Calculated properties

According to DFT (PBEsol), SrCuBiS3 in Cmcm has a static permittivity of 33.8.

At the r2SCAN+D3(BJ)-ATM level, α-Al4SiC4 (+0.75% strain applied along the [11-20] axis) shows a static permittivity of 14.4.

According to r2SCAN meta-GGA, Sr2La2O2Te3 in C2/m has a static permittivity of 16.2.

According to DFT (PBEsol), CdCaBaP2 in Cmc21 (remark: doubtful) has a static permittivity of 18.8.